## FeNiAs (iron nickel arsenide) (P4/nmm, No. 129), (101) slab
r²SCAN results
work function Φ: 4.56 eV

## ScNb₂O₆ (scandium niobium oxide) (P2₁/c, No. 14), (11-1) slab
r²SCAN results
work function Φ: 4.41 eV

## intermetallic Fe₅Co₃Al₂₀ (Amm2, No. 38), (010) slab
r²SCAN results
work function Φ: 4.24 eV

## intermetallic ZrFe₂Co₆Al₃ (Immm, No. 71), (132) slab
r²SCAN results
work function Φ: 4.46 eV

## Hf₂CdB₃ (hafnium cadmium boride) (P-3m1, No. 164), (0001) slab
r²SCAN results
work function Φ: 4.52 eV

## Mn4Co3Ni (P4/mmm), (110) surface
r²SCAN results
work function Φ: 4.64 eV

## MgSi (P21/m), (10-2) surface
r²SCAN results
work function Φ: 3.06 eV

## SrV₃Sb₄ (strontium vanadium antimonide) (Fmmm, No. 69), (001) slab
GGA-PBEsol results
work function Φ: 2.54 eV

## intermetallic CaSc₂Rh₃ (P4/mmm, No. 123), (001) slab
r²SCAN results
work function Φ: 2.38 eV

## intermetallic MnFe (R-3m, No. 166), (01-12) slab
r²SCAN results
work function Φ: 4.47 eV

## Fe₅B₃ (iron boride) (I4/mcm, No. 140), (101) slab
r²SCAN results
work function Φ: 4.59 eV

## intermetallic Y₆FeNi (P2₁/m, No. 11), (11-1) slab
r²SCAN results
work function Φ: 3.00 eV